DFT results

compound, system, functional, remark, result
amorphous MoO3 with 4.1 OH/nm² (model of the native oxide on Mo), "reaction Ru(tmm)(CO)3 → Ru(tmm)(CO)2* + CO (Ru(tmm)(CO)3 = tricarbonyl(trimethylenemethane)ruthenium) at a full inhibitor layer of (dimethylamino)trimethylsilane (bound by SiMe3(NMe2) + H* → SiC3H9* + C2H7N; 2.7 per nm²), less one molecule per cell,, surface cell area 1.46 nm²", r2SCAN+rVV10, not checked against measurements; one patch of a glass that a learned potential made, "final-state energy with products adsorbed, relative to reactants at infinite separation 0.47 eV; overall reaction energy, separated reactants to separated products 0.63 eV"
MoBr2* dissociation to MoBr* + Br* at the (321) surface of molybdenum, -, r2SCAN+rVV10//rev-vdW-DF2, this method puts whole depositions too far uphill, "reaction energy E_rxn, non-interacting separate adsorbates -0.35 eV"
decomposition of surface-bound SiHN(CH3)2 to surface-bound N(CH3)2 and SiH on silicon-terminated NbSi2(10-12), -, RPBE//rev-vdW-DF2, not checked against measurements, "reaction energy E_rxn, non-interacting separate adsorbates -0.39 eV"
clean (0001) surface of ruthenium, "reaction MoO2Cl2 → MoO2Cl* + Cl* at a full inhibitor layer of trimethoxy(propyl)silane (bound by Si(nPr)(OMe)3 → SiC6H15O3* + ½ H2; 1.9 per nm²), less one molecule per cell,, surface cell area 1.57 nm²", r2SCAN+rVV10, not checked against measurements, "final-state energy with products adsorbed, relative to reactants at infinite separation -4.13 eV"
a-Si:H with 10 at.% H (H12Si108 model), "reaction Si-Si + H2O → Si-OH + H-Si of one molecule with one Si-Si bond, at a 2.35 Å bond chosen as representative, where the Si under attack is bound to 4 Si and the departing Si to 4 Si, the latter's back bonds at 98°, 100° and 102° to the bond", PBE0-D3(BJ) on r2SCAN+rVV10 geometries, the same calculation in r2SCAN+rVV10 missed its lab check on reaction energies; a learned potential made the glass; some cells of the glass have a lower form, "Δ_rE relative to the infinitely separated molecule and glass, negative if exoergic 0.68 eV"
MgSiO3 in the amorphous state, "reaction Mg-O + HF → Mg-F + H-O of one molecule with one Mg-O bond, at a representative 2.35 Å Mg–O bond, with the attacked Mg coordinated by 6 O, and the leaving O by 1 Si and 3 Mg at 79°, 113° and 126° to that bond", r2SCAN on r2SCAN+rVV10 geometries, the same calculation in r2SCAN+rVV10 missed its lab check on reaction energies; a learned potential made the glass; other bonds change too; the search is unsure in glasses with a metal; the molecule falls apart with no barrier, "Δ_rE relative to the infinitely separated molecule and glass, negative if exoergic -0.48 eV"
ZnCl(a) → Zn(a) + Cl(a) dissociation step on the Rh(111) facet, -, optB88-vdW//rev-vdW-DF2, this method puts whole depositions too far uphill, "reaction energy E_rxn, non-interacting separate adsorbates -0.17 eV"
reaction MoBr4* + SiCl3* → MoBr3* + SiBrCl3* on Mo/Si-terminated tetragonal MoSi2(110), -, rev-vdW-DF2, this method puts whole depositions too far uphill, "reaction energy E_rxn, non-interacting separate adsorbates 0.81 eV"